Computed values

Formula & System & Theory & Remark & k$_L$ (300 K, defect conc. 1e17 cm⁻³) [W/(m K)] & Phonon thermal conductivity at 300 K and a defect density of 1 × 10¹⁸ cm⁻³ [W/(m K)] & κ$_{lat}$(300 K) at a defect concentration of 1×10¹⁹ cm⁻³ [W/(m K)] & κ$_{latt}$(300 K) at a defect concentration of 1×10²⁰ cm⁻³ [W/(m K)] \\
\hline
3C-silicon carbide & Mo$_\text{Si}$ defect, neutral, 2 unpaired electrons & r2SCAN + T-matrix and Boltzmann transport & this method missed its lab check; leaves out scattering by the defect's spin or reorientation; may not be converged in the phonon mesh & 500 & 474 & 386 & 220 \\